{"compound": "aluminium antimonide", "space_group": "F-43m", "system": "Au_Al at the Sb core of the 90° Shockley partial dislocation, Burgers vector 1/6⟨112⟩, line along ⟨110⟩, glide plane (111), core structure: glide set, with the double-period reconstruction, one defect per 17.5 Å of line", "method": "r2SCAN meta-GGA", "remark": "not checked against measurements; includes the potential of a charged line, which depends on the cell", "charge transition level ε(-1/-2) at the dislocation core, relative to the bulk VBM [eV]": 0.54}